{"formula": "AlIn2O6Sc", "sg": "No. 146", "xc": "rSCAN", "remark": "doubtful: it includes the strain energy of another functional's geometry", "energy of mixing from ScInO3 and AlInO3 in the R32 structure [meV/atom]": 0.608}